First-principles data

Within r²SCAN+rVV10, Pt(MeCp)Me3 adsorbed on bare Co(0001) (molecular adsorption, coverage 1.19 nm⁻²) (remark: at best metastable, as a reacted form is lower in r2SCAN+rVV10) is found to have a shortest bond from adsorbate C to surface Co of 2.24 angstrom, a largest change in platinum-carbon bond length on adsorption of 0.196 angstrom, a largest change in C-C bond length on adsorption of 0.054 angstrom and a largest change in carbon-hydrogen bond length on adsorption of 0.042 angstrom.
CH3N(C)CH2CHNC on the Al/Co-terminated (110) surface of CoAl was studied in rev-vdW-DF2, where its shortest C–Co bond length between adsorbate and surface equals 1.86 angstrom, its shortest C–Al bond length between adsorbate and surface equals 2.21 angstrom, its longest carbon-nitrogen bond length in the adsorbate equals 1.48 angstrom and its carbon–carbon bond length in the adsorbate equals 1.51 angstrom.
Within rev-vdW-DF2, SiH3OC(CH3)(CHC(CH3)(O)) on the Co/Si termination of CoSi(100) (remark: a lower, chelated state may have been missed) is found to have a shortest C–Co bond length between adsorbate and surface of 2.10 angstrom, a shortest O–Si bond length between adsorbate and surface of 1.71 angstrom, a shortest Si–Co bond length between adsorbate and surface of 2.27 angstrom, a shortest H–Co bond length between adsorbate and surface of 1.51 angstrom, a r_max(C–C), adsorbate-internal bonds of 1.50 angstrom and a longest carbon-oxygen bond length in the adsorbate of 1.40 angstrom.